{"compound": "NaLaLu2O5", "space_group": "Cm, no. 8", "method": "DFT-r2SCAN", "electronic part of the relative permittivity at the r²SCAN level": 3.79}
{"compound": "Cs2SrBr2Cl2", "space_group": "I212121", "method": "DFT-r2SCAN", "electronic part of the relative permittivity at the r²SCAN level": 2.76}
{"compound": "Cs2KScBr6", "space_group": "Fm-3m", "method": "DFT-r2SCAN", "electronic part of the relative permittivity at the r²SCAN level": 2.95}
{"compound": "NaCaYF6", "space_group": "P3, no. 143", "method": "DFT-r2SCAN", "electronic part of the relative permittivity at the r²SCAN level": 2.28}